Relaxed structures from a DFT study of interstitial H near the interface of orthorhombic HfO2(100) on amorphous SiO2

They can include metastable forms and reference structures, such as a clean host or a free molecule. Learned potentials proposed many of the starting structures, and made any amorphous part.

A periodic cell (HHf100O348Si74, charge +1), relaxed in HSE06:
523
Lattice="11.312 11.2991 0 -11.2096 11.2991 0 0 0 25.829" pbc="T T T"
O -1.608 7.978 0.007
O -0.082 10.211 0.037
O -0.008 21.435 0.038
O 6.758 12.388 0.144
O -2.589 17.13 0.056
O 2.961 17.339 0.137
O 2.869 6.012 0.161
O -6.325 7.651 0.21
O 4.934 7.651 0.221
O -4.495 12.359 0.152
O 0.338 6.758 0.327
O 7.249 8.833 0.271
O -4.023 8.851 0.26
O -1.945 13.21 0.307
O 9.326 13.19 0.302
O -8.798 10.901 0.388
O 2.46 10.939 0.358
O -6.37 15.435 0.433
O 4.942 15.491 0.413
O 0.222 17.723 0.385
Hf 1.088 4.949 0.948
Hf -8.821 13.122 0.927
Hf 2.431 13.115 0.946
Hf -2.181 4.116 0.952
Hf -2.142 15.367 1.017
Hf -7.714 9.292 1.107
Hf 3.55 9.29 1.08
Hf 0.058 19.749 1.145
Hf 0.001 8.563 1.193
Hf 6.805 10.693 1.247
Hf 4.613 5.873 1.283
Hf -4.459 10.679 1.269
Hf -5.352 14.079 1.35
Hf 5.929 14.108 1.338
Hf 1.482 16.347 1.289
Hf 4.715 17.206 1.301
Hf -3.05 7.393 1.396
Hf -0.794 11.887 1.416
Hf 10.481 11.864 1.42
Hf -3.014 18.666 1.413
O 8.755 10.687 1.744
O -0.396 3.702 1.848
O -2.507 10.711 1.755
O -7.005 12.873 1.778
O 4.266 12.935 1.787
O -0.269 15.143 1.761
O -4.686 6.214 1.885
O 1.86 8.444 1.9
O -4.662 17.485 1.875
O 1.917 19.605 1.861
O 0.941 1.074 2.445
O 2.011 3.385 2.423
O -5.96 10.026 2.397
O 5.327 10.057 2.4
O 0.965 12.391 2.43
O -3.552 14.61 2.418
O 7.705 14.631 2.419
O 2.082 14.636 2.489
O -1.308 19.171 2.536
O -2.397 5.592 2.572
O -1.368 7.905 2.555
O 4.152 7.886 2.64
O 3.153 16.823 2.554
O -2.382 16.879 2.619
O -0.194 21.429 2.633
O 3.221 5.566 2.663
O -7.089 7.818 2.659
O -0.272 10.192 2.672
O -4.767 12.299 2.729
O 6.51 12.324 2.709
O 0.73 6.126 2.941
O 7.494 8.612 2.998
O -3.776 8.654 2.98
O -8.257 10.614 3.004
O 3.018 10.713 3
O -5.919 15.28 3.032
O 5.322 15.376 3
O 0.796 17.439 3.031
O -1.489 1.598 3.093
O -1.448 12.989 3.06
Hf 0.26 2.829 3.6
Hf -4.206 5.102 3.647
Hf 2.423 7.295 3.614
Hf -6.64 11.787 3.591
Hf 4.653 11.812 3.594
Hf 0.28 14.133 3.598
Hf 9.248 9.649 3.689
Hf -2.016 9.653 3.717
Hf -4.198 16.392 3.653
Hf 2.488 18.632 3.675
Hf 3.418 4.051 4.009
Hf -0.982 6.273 4.013
Hf -5.607 8.551 3.968
Hf 5.638 8.556 3.961
Hf -10.018 10.833 3.969
Hf 1.264 10.833 3.972
Hf -3.305 13.104 4.021
Hf 7.979 13.098 4.009
Hf 3.5 15.335 4.037
Hf -0.971 17.577 4.038
O -7.727 13.25 4.447
O -0.954 4.217 4.513
O -5.446 6.5 4.485
O 5.803 6.502 4.481
O 1.259 8.757 4.5
O 8.074 11.044 4.511
O -3.173 11.066 4.526
O 3.576 13.281 4.477
O -0.906 15.52 4.513
O 1.309 20.055 4.5
O 0.508 1.281 5.012
O -1.722 8.072 5.046
O -6.206 10.311 5.011
O 5.047 10.318 5.007
O 0.564 12.591 4.993
O -3.935 14.852 5.05
O 7.325 14.853 5.04
O -1.677 19.37 5.039
O 2.742 5.801 5.111
O 2.83 17.09 5.074
O 1.674 3.53 5.204
O -2.816 5.804 5.198
O -7.334 8.051 5.242
O 3.93 8.05 5.237
O -0.577 10.34 5.247
O 1.727 14.834 5.213
O -2.771 17.097 5.221
O -0.529 21.633 5.228
O -5.045 12.591 5.309
O 6.223 12.588 5.301
O 0.181 6.512 5.718
O -4.325 8.794 5.671
O 6.918 8.789 5.678
O -8.796 11.045 5.691
O 2.464 11.054 5.7
O -2.072 13.321 5.734
O 9.181 13.318 5.741
O -6.554 15.545 5.711
O 4.721 15.545 5.719
O 0.235 17.815 5.727
Hf -2.189 4.066 6.279
Hf 4.55 6.321 6.269
Hf 0.078 8.597 6.257
Hf 6.829 10.844 6.263
Hf -4.434 10.852 6.271
Hf -8.917 13.087 6.26
Hf 2.346 13.092 6.269
Hf -2.147 15.362 6.293
Hf 4.618 17.62 6.277
Hf 0.118 19.897 6.263
Hf 1.36 5.108 6.648
Hf -3.167 7.396 6.589
Hf -7.626 9.646 6.607
Hf 3.637 9.641 6.601
Hf -0.892 11.925 6.601
Hf 10.371 11.925 6.598
Hf 1.404 16.406 6.648
Hf -3.135 18.695 6.594
Hf -5.383 14.164 6.655
Hf 5.894 14.155 6.658
O -4.855 6.207 7.106
O 1.915 8.527 7.127
O -4.815 17.501 7.107
O 1.963 19.822 7.121
O -0.363 3.956 7.157
O -2.619 10.79 7.162
O 8.642 10.782 7.153
O -7.099 13.029 7.174
O 4.163 13.038 7.182
O -0.313 15.263 7.16
O 0.83 1.127 7.574
O -1.393 7.929 7.627
O -5.867 10.201 7.633
O 5.394 10.204 7.633
O 0.878 12.433 7.569
O -1.349 19.225 7.623
O 3.144 5.639 7.677
O -3.604 14.721 7.699
O 7.662 14.723 7.698
O 3.189 16.943 7.658
O -2.512 5.663 7.812
O -6.997 7.941 7.832
O 4.262 7.943 7.833
O -0.265 10.174 7.799
O -2.469 16.96 7.823
O -0.215 21.469 7.792
O 1.983 3.374 7.905
O -4.713 12.451 7.945
O 6.55 12.452 7.943
O 2.034 14.676 7.911
O 0.769 6.236 8.332
O -3.758 8.529 8.317
O 7.499 8.528 8.322
O 0.818 17.532 8.337
O -1.52 1.735 8.404
O -8.193 10.775 8.354
O 3.068 10.781 8.353
O -1.471 13.043 8.405
O -5.973 15.233 8.412
O 5.291 15.241 8.409
Hf 0.183 2.868 8.924
Hf -4.335 5.192 8.893
Hf 2.499 7.397 8.86
Hf -2.066 9.696 8.862
Hf 9.19 9.697 8.86
Hf -6.486 11.935 8.937
Hf 4.776 11.934 8.936
Hf 0.235 14.168 8.929
Hf -4.292 16.49 8.896
Hf 2.548 18.695 8.858
Hf -10.041 10.777 9.134
Hf 1.223 10.776 9.135
Hf -1.087 6.39 9.168
Hf -1.039 17.687 9.17
Hf 3.412 4.015 9.334
Hf -5.578 8.665 9.276
Hf 5.678 8.667 9.277
Hf -3.309 13.21 9.333
Hf 7.954 13.21 9.332
Hf 3.469 15.309 9.336
O 1.208 8.727 9.64
O 1.258 20.025 9.637
O -5.582 6.572 9.668
O 5.678 6.574 9.671
O -0.986 4.325 9.807
O -0.932 15.624 9.813
O -3.016 11.213 9.939
O 8.242 11.212 9.935
O -7.693 13.246 9.967
O 3.572 13.247 9.971
O 0.629 1.215 10.082
O 0.684 12.515 10.08
O 2.722 5.81 10.234
O -1.697 8.133 10.212
O -6.118 10.428 10.224
O 5.139 10.43 10.228
O 2.777 17.106 10.228
O -1.648 19.431 10.209
O -0.592 10.337 10.333
O -0.543 21.635 10.328
O -2.879 5.947 10.371
O -3.934 14.994 10.385
O 7.327 14.996 10.383
O -2.829 17.244 10.375
O -7.391 8.163 10.502
O 3.871 8.163 10.502
O 1.6 3.526 10.593
O -5.051 12.744 10.59
O 6.212 12.745 10.592
O 1.652 14.823 10.6
O -4.285 8.918 10.937
O 6.973 8.92 10.939
O 0.003 6.537 10.996
O -6.573 15.587 11.029
O 4.688 15.587 11.031
O 0.053 17.836 10.998
O -2.15 2.197 11.126
O -9.007 10.81 11.09
O 2.257 10.811 11.093
O -2.1 13.494 11.129
Hf 4.442 6.378 11.415
Hf 0.126 8.63 11.417
Hf 4.494 17.678 11.414
Hf 0.174 19.929 11.416
Hf -2.253 4.257 11.472
Hf -9.047 12.844 11.487
Hf 2.215 12.844 11.491
Hf -2.203 15.555 11.476
Hf -4.554 10.921 11.642
Hf 6.704 10.923 11.645
Hf -1.263 11.703 11.655
Hf 9.999 11.705 11.651
Hf 1.233 5.25 11.831
Hf -3.055 7.532 11.82
Hf 1.281 16.548 11.834
Hf -3.008 18.83 11.818
O -4.9 6.341 12.131
Hf -5.32 14.336 12.084
Hf 5.941 14.337 12.086
O -4.85 17.636 12.134
O 1.82 8.206 12.269
Hf -7.925 9.468 12.287
Hf 3.341 9.467 12.284
O 1.867 19.506 12.269
O -0.444 3.977 12.483
O -0.395 15.274 12.493
O 0.283 1.476 12.585
O -2.825 11.041 12.56
O 8.435 11.047 12.557
O 0.336 12.775 12.585
O 3.012 5.785 12.805
O 3.058 17.09 12.802
O -1.391 8.157 12.86
O -0.296 10.283 12.903
O -7.744 12.29 12.923
O 3.514 12.296 12.931
O -1.345 19.457 12.856
O -0.252 21.582 12.9
O -2.502 5.784 12.956
O -6.094 10.351 13.045
O -2.452 17.083 12.956
O -6.658 7.718 13.131
O 4.604 7.718 13.13
O 5.166 10.356 13.05
O -5.131 12.555 13.092
O 6.128 12.558 13.097
O 1.895 3.268 13.229
O 1.943 14.569 13.24
O -3.756 15.088 13.193
O 7.505 15.09 13.192
Si 0.283 2.865 13.386
Si 0.332 14.161 13.394
Si -5.178 7.205 13.543
Si 6.083 7.202 13.545
O -3.988 8.243 13.519
O 7.271 8.241 13.519
O -6.678 14.7 13.552
O 4.582 14.705 13.555
O 0.807 5.829 13.748
Si -6.429 11.805 13.746
O 0.856 17.13 13.75
Si 4.83 11.809 13.753
Si -0.94 9.254 13.994
Si -0.902 20.555 13.991
Si -3.465 5.139 14.115
Si -3.413 16.437 14.116
O -8.546 9.842 14.152
O 2.724 9.839 14.15
Si 2.284 6.101 14.294
Si 2.332 17.408 14.293
Si 3.159 3.491 14.354
Si 3.212 14.798 14.359
O -4.803 5.985 14.584
O -4.751 17.282 14.587
O -0.268 2.684 14.841
O 0.33 8.696 14.803
O -0.223 13.963 14.846
O 0.368 20.002 14.803
O 2.889 4.864 15.148
O -2.062 9.6 15.104
O 9.178 9.599 15.095
O 2.944 16.175 15.147
O 2.557 7.415 15.163
Si 1.901 8.9 15.153
O 2.596 18.722 15.166
Si 1.938 20.207 15.156
O -6.457 11.967 15.37
O 4.803 11.977 15.379
O -8.37 13.625 15.434
O 2.896 13.639 15.448
O -2.587 4.982 15.455
O -2.53 16.282 15.453
O -10.842 11.602 15.949
O 0.433 11.595 15.972
Si -0.241 1.772 16.172
Si -0.195 13.058 16.182
Si -7.128 13.116 16.33
Si 4.138 13.127 16.343
O -1.774 7.35 16.415
O -1.736 18.656 16.415
O -6.194 14.45 16.487
O 5.078 14.457 16.503
Si -2.053 8.94 16.599
O -1.745 12.857 16.586
O 9.519 12.881 16.572
Si -2.031 20.245 16.594
Si -1.883 5.769 16.695
O 1.829 9.511 16.67
Si -1.835 17.074 16.694
O 1.855 20.821 16.672
O -0.488 5.016 17.025
O -0.44 16.323 17.034
Si 0.6 10.452 17.131
Si 0.62 21.765 17.118
O 0.546 2.637 17.285
O 0.585 13.932 17.292
O -3.759 14.389 17.256
O 7.507 14.388 17.286
O -3.473 9.159 17.398
O 7.758 9.159 17.396
O -0.806 9.65 17.374
O -0.789 20.968 17.363
Si -5.217 14.897 17.693
Si 6.05 14.902 17.713
O -7.548 12.687 17.84
Si -2.572 13.481 17.82
Si 8.704 13.479 17.826
O 3.713 12.704 17.854
Si -0.22 3.815 18.089
O -2.664 5.572 18.079
Si -0.18 15.113 18.091
O -5.161 16.47 18.092
O 6.111 16.477 18.109
O -2.624 16.879 18.073
O -10.372 11.302 18.469
O 0.952 11.265 18.488
O -1.57 3.102 18.669
O -3.226 12.284 18.669
O 8.075 12.259 18.658
O -1.538 14.409 18.662
Si -4.184 8.921 18.861
Si 7.045 8.922 18.862
Si -3.959 5.818 18.971
O -5.692 14.08 18.999
O 5.567 14.09 19.02
Si -3.925 17.115 18.958
O -5.796 9.079 19.142
O 5.437 9.091 19.169
O 0.66 4.332 19.311
O -3.967 7.387 19.263
O 7.253 7.384 19.251
Si -6.983 13.166 19.301
Si 4.273 13.179 19.319
O 0.704 15.613 19.319
O 1.308 18.191 19.633
O 1.24 6.912 19.671
O -3.458 9.944 19.882
O 7.781 9.936 19.884
Si 0.338 10.956 19.949
Si -2.786 11.405 19.944
Si 0.376 22.226 19.934
O -1.205 11.309 19.975
Si 8.467 11.389 19.953
O 0.584 20.646 20.02
O 0.513 9.38 20.122
O 10.042 11.259 20.052
O -6.506 11.872 20.114
O 4.742 11.881 20.132
Si 1.149 5.441 20.341
O -8.182 8.715 20.34
O -7.951 13.974 20.339
Si 1.207 16.735 20.328
O -3.838 5.073 20.392
O 3.054 8.73 20.382
O 3.31 13.987 20.366
O -3.792 16.37 20.378
Si 1.597 19.524 20.506
Si 1.524 8.235 20.564
Si -6.58 8.797 20.553
Si 4.658 8.812 20.584
O 2.624 5.116 20.878
O 2.683 16.427 20.871
O -10.204 11.722 21.114
O 1.031 11.805 21.121
O 8.009 12.202 21.246
O -6.155 15.641 21.204
O 5.11 15.641 21.232
O -6.072 7.452 21.304
O 5.17 7.465 21.328
O -3.208 12.191 21.264
Si 3.535 3.907 21.388
Si 3.586 15.225 21.409
O 0.183 5.507 21.645
O 0.242 16.825 21.633
O -6.224 9.925 21.663
O 5.005 9.945 21.696
Si -6.527 11.498 21.689
Si 4.714 11.52 21.711
Si -4.651 15.921 21.663
Si 6.617 15.928 21.681
O 1.141 19.243 22.041
O 1.077 7.92 22.092
O -3.989 14.573 22.231
O 7.278 14.582 22.255
O -7.943 11.769 22.355
O 3.299 11.825 22.372
Si -3.969 12.981 22.407
Si 7.282 12.986 22.412
Si -9.52 11.943 22.54
Si 1.723 12.015 22.547
O -5.456 12.37 22.524
O 5.79 12.39 22.544
O -4.781 5.792 22.81
Si 0.45 6.603 22.811
Si -5.806 7.047 22.848
O -4.731 17.079 22.798
Si 0.504 17.944 22.777
Si 5.45 7.032 22.862
O 3.31 3.668 22.982
O 3.336 15.031 23.008
O 1.354 2.106 23.147
O 1.391 13.471 23.184
O 4.078 6.702 23.634
O -10 10.846 23.644
O 1.235 10.902 23.634
O 4.116 18.035 23.6
O -0.857 18.096 23.63
O -0.909 6.749 23.663
O -5.101 8.239 23.716
O 6.173 8.216 23.727
O -3.125 12.73 23.77
O 8.14 12.712 23.763
O 1.635 17.54 23.844
O 1.606 6.202 23.851
Si 2.48 2.836 24.098
Si 2.502 14.227 24.144
Si 2.813 6.952 24.643
Si 2.863 18.272 24.616
H -0.129 15.424 24.796
O -7.91 13.04 24.936
O 3.344 13.145 24.973
O -0.967 15.85 25.008
Si -1.115 6.427 25.25
O 2.643 8.476 25.156
Si -5.394 8.689 25.219
Si 5.876 8.673 25.227
Si -10.099 11.004 25.23
Si 1.145 11.061 25.218
Si -1.131 17.64 25.175
O 2.645 19.775 25.159
Si -3.316 13.227 25.264
Si 7.964 13.22 25.256
O 1.845 3.555 25.469
O -0.63 4.78 25.507
O 1.811 14.948 25.501
O -6.078 10.097 25.628
O 5.214 10.1 25.616
O 7.474 14.718 25.618
O 0.579 1.167 25.749
O 0.623 12.522 25.741
O -3.828 14.706 25.651
O -2.657 5.891 25.809
O -1.545 19.208 25.798
